{"formula": "F-43m AlSb(110) on R3c BiAlO3(11-20)", "xc": "r²SCAN+rVV10", "ideal work of separation (W_sep) [J/m^2]": 1.40, "shortest interatomic distance across the interface [Å]": 1.74, "interface dipole barrier [eV]": 1.26}
{"formula": "orthorhombic AlInN₂(100) [wurtzite (11-20)]/rhombohedral LiCoO₂(10-14)", "xc": "r²SCAN+rVV10", "ideal work of separation (W_sep) [J/m^2]": 2.18, "shortest interatomic distance across the interface [Å]": 1.86, "interface dipole barrier [eV]": 0.981}
{"formula": "hexagonal Mg(0001)/rhombohedral LaAlO₃(10-14), coincidence cell 3", "xc": "r²SCAN+rVV10", "remark": "this method failed a lab check: work of separation", "ideal work of separation (W_sep) [J/m^2]": 0.946}
{"formula": "monoclinic HfSe₃(001)/tetragonal CuInSe₂(103)", "xc": "r²SCAN+rVV10", "ideal work of separation (W_sep) [J/m^2]": 0.224, "shortest interatomic distance across the interface [Å]": 2.39, "interface dipole barrier [eV]": -0.254}